Crystal	Symmetry	System	Functional	Remark	Result
MnWO3	R-3	-	r2SCAN+U	without LO-TO splitting	ω_max(Γ) 677 cm^-1
B20 PdAl	-	holes	HSE06+SOC	-	Seebeck coefficient (1e+18 cm⁻³ doping, 600 K) 26 μV K⁻¹; Seebeck coefficient (1e+19 cm⁻³ doping, 600 K) 26 μV K⁻¹; Seebeck coefficient (1e+20 cm⁻³ doping, 600 K) 26 μV K⁻¹; Seebeck coefficient (1e+21 cm⁻³ doping, 600 K) 27 μV K⁻¹
Zn4B6O12Te	I-43m	-	r²SCAN	signs depend on the cell's orientation	r41^ion 0.54 pm/V
AgCNH2S2	I-42d	holes	r2SCAN+SOC	-	maximum PF/τ at 300 K 18 ×10¹⁰ W/(m K² s); maximum PF/τ at 600 K 27 ×10¹⁰ W/(m K² s); maximum PF/τ at 900 K 29 ×10¹⁰ W/(m K² s)
Ta4NbW	P4/mmm	-	PBEsol+SOC	-	bulk resistivity at room temperature 15.0 μΩ·cm
MgFeGeO4	Imma	evaluated at temperature T = 600 K	r2SCAN+U	-	lattice contribution to the thermal conductivity 9.4 W m-1 K-1; k_L (no isotope scattering) 9.5 W m-1 K-1; lattice thermal conductivity at a grain size of 100 nm 6.4 W m-1 K-1; phononic thermal diffusivity 2.6 mm²/s; isochoric heat capacity Cv 3.67 MJ/(m³ K); C_v-weighted anharmonic phonon linewidth as % of frequency 3.0
monoclinic Zn3(BO3)2	-	-	r²SCAN	-	maximum polar LO phonon wavenumber 1406 cm^-1
In6TeO12	R-3	holes	HSE06+SOC	The holes are so heavy that they may hop rather than move in bands, which the calculation assumes	Seebeck coefficient (1e+18 cm⁻³ doping, 300 K) 819 μV K⁻¹; Seebeck coefficient (1e+19 cm⁻³ doping, 300 K) 621 μV K⁻¹; Seebeck coefficient (1e+20 cm⁻³ doping, 300 K) 423 μV K⁻¹; Seebeck coefficient (1e+21 cm⁻³ doping, 300 K) 230 μV K⁻¹